Calculated properties

- Al2B2N3P (Pmm2, #25): DFT (LDA) (remark: doubtful: it includes the strain energy of another functional's geometry) ΔEf -0.58 eV per atom
- InGa3N4 (P3m1), -3% uniaxial strain along [0001]: PBE+D4 E_strain 10.61 meV/atom, uniaxial stress (tension positive) -8.859 GPa
- hcp In (P63/mmc): optB88-vdW (remark: without LO-TO splitting) highest optical phonon frequency at Γ 109 cm^-1
- Cr3Fe3Sn2 (P-6m2): vdW-DF-cx average DOS within approximately ±0.2 eV of the Fermi level 0.720 states/eV per atom, degree of spin polarisation around EF 16.94 %, maximum spin magnetic moment on a single atom 2.158 Bohr magnetons
- ZnFeSe2 (P-4m2): rev-vdW-DF2 (remark: not the ground state) computed VBM–CBM gap 0.00 eV
- GeNa (Fd-3m, #227): MS2 (remark: doubtful: it includes the strain energy of another functional's geometry) ΔEf 0.08 eV per atom
- AuCuSi4Ti2 (P-4m2, #115): DFT-PBEsol cell length a 3.620 angstrom, lattice parameter c 8.654 angstrom, mass density 6.860 g/cm3, mean nearest-neighbor separation 2.570 angstrom, shortest Cu–X distance (X in the first shell) 2.546 angstrom, longest Cu bond length in the first coordination shell 2.560 angstrom
- AsBGaN (Pmm2, #25): DFT-PBE (remark: doubtful: it includes the strain energy of another functional's geometry) ΔEf -0.03 eV per atom